Computed values

Within CHGNet 0.3.0 (machine-learned potential), Ga2S3 (space group R-3c) (+3.6% biaxial strain in the (0001) plane, other dimensions held) is found to have a softest optical mode frequency at q = 0 (negative if unstable) of -51.15 cm-1.
NbMo₃S₈ (niobium molybdenum sulfide) (space group #187) was studied in LDA (remark: doubtful), where its mean density of states in a window of roughly ±0.4 eV centred on EF equals 0.189 states/eV per atom.